First-principles data

GGA-PBEsol gives the band of the O-H stretch of hydrogen-bonded OH bonded to Si (the lower in wavenumber of 2 such; one mode per cell) at the reacting site after the step O-HfCl3* + glycol → O-HfCl2(OCH2CH2OH)* + HCl (earlier: HfCl4 binds at O-H and loses Cl as HCl) on hydroxylated α-cristobalite SiO2(101) (single silanols, 4.9 OH/nm²) (computational cell 1.6 nm² in area) (remark: another conformer than in r2SCAN+rVV10; the product may have lower forms) a mean length of the stretching bonds of 1.010 Å.